First-principles data

C16H12ClN3S [P-1]; r2SCAN+rVV10; effective hole mass 5° away from the [11−1] direction 1.5 m₀; effective hole mass 20° away from the [111] direction 4.0 m₀; effective hole mass 24° away from the [1−10] direction 28 m₀
calcium indium selenide (CaIn2Se4) [I422]; r2SCAN+rVV10; in-plane (ab) hole effective mass 0.57 m₀; hole effective mass along [001] 2.0 m₀
Rb2GaB5O10·4H2O [C222_1]; r²SCAN; hole effective mass along [001] 6.5 m₀; a-axis hole mass mh,a 12 m₀; hole effective mass along b 29 m₀
GaO6PdTe [C2/c]; r²SCAN; hole mass 14° off the ab-plane normal 1.3 m₀; hole effective mass along b 1.9 m₀; hole effective mass at 14 degrees from the crystallographic a direction 2.1 m₀
calcium cadmium fluoride (CaCd2F6) [P4_2/mnm]; r²SCAN; in-plane (ab) hole effective mass 3.0 m₀; hole effective mass along [001] 3.8 m₀
K2(HCO3)F·H2O [P21/m]; r²SCAN; a-axis hole mass mh,a 5.3 m₀
KSbTeO6 [P312]; r²SCAN; in-plane (ab) hole effective mass 8.0 m₀; hole effective mass along [001] 19 m₀
strontium ruthenium oxide (Sr11Ru4O24) [I4_1/a]; r²SCAN; in-plane (ab) hole effective mass 19 m₀; hole effective mass along [001] 18 m₀
potassium strontium mercury chloride (K2SrHgCl6) [R3]; r2SCAN+rVV10; in-plane (ab) hole effective mass 3.5 m₀; hole effective mass along [001] 2.8 m₀
sodium lithium scandium chloride (Na2LiScCl6) [R3]; r²SCAN; in-plane (ab) hole effective mass 6.0 m₀; hole effective mass along [001] 2.8 m₀
sodium strontium zinc arsenide (Na2SrZnAs2) [Pmc2_1]; r²SCAN; a-axis hole mass mh,a 0.20 m₀; hole effective mass along [001] 1.2 m₀; hole effective mass along b 16 m₀
NaC3H2O3N3·H2O [P-1]; r2SCAN+rVV10; effective hole mass 9° away from the [11−1] direction 12 m₀; mh at 10° to the (100) plane normal 20 m₀; effective hole mass 10° away from the [011] direction 31 m₀
Cl8H2NpTl [P-1]; r2SCAN+rVV10; m*h (∥ [1−10]) 40 m₀
barium silver phosphide (BaAgP) [P6_3/mmc]; r2SCAN+rVV10; in-plane (ab) hole effective mass 0.16 m₀; hole effective mass along [001] 0.95 m₀
KCm(NH2)4 [C2/c]; r²SCAN; hole effective mass at 10 degrees from the crystallographic a direction 4.7 m₀; hole effective mass along b 11 m₀; hole mass 10° off the ab-plane normal 19 m₀
sodium lithium beryllium fluoride (NaLiBe2F6) [C2/c]; r²SCAN; hole effective mass at 20 degrees from the crystallographic a direction 5.0 m₀
GaGeHSr [P3m1]; r²SCAN; in-plane (ab) hole effective mass 0.32 m₀; hole effective mass along [001] 0.90 m₀
Cs-K-Na-Bi compound CsK3Na2Bi2 [P3m1]; r2SCAN+rVV10; in-plane (ab) hole effective mass 1.7 m₀; hole effective mass along [001] 5.5 m₀
RbNa2AlF6 [P21/c]; r²SCAN; hole effective mass along b 13 m₀; hole mass 10° off the ab-plane normal 14 m₀; hole effective mass at 10 degrees from the crystallographic a direction 30 m₀
C12H22Cl2CoN2O12 [P-1]; r2SCAN+U+rVV10; hole effective mass at 15° from the c axis 27 m₀; hole effective mass at 9° from the b axis 48 m₀
magnesium titanium oxide (MgTi4O8) [P1]; r2SCAN+U; hole effective mass along b 1.7 m₀; effective hole mass 14° away from the [10−1] direction 18 m₀
Br8S9Ta4 [I4mm]; r2SCAN+rVV10; in-plane (ab) hole effective mass 3.2 m₀
EuGaTeO6 [P-31c]; r²SCAN; in-plane (ab) hole effective mass 4.8 m₀; hole effective mass along [001] 4.2 m₀
VPO4·H2O [C2/c]; r2SCAN+U; hole mass 7° off the ab-plane normal 12 m₀; hole effective mass along b 14 m₀; hole effective mass at 7 degrees from the crystallographic a direction 17 m₀